Compound	Symmetry	Theory	Remark	Alloy formation enthalpy from the P-31m parent compounds Li2TiF6 and Na2TiF6 [meV/atom]
NaLiTiF6	P312	DFT-HSE06	doubtful: it includes the strain energy of another functional's geometry	17.09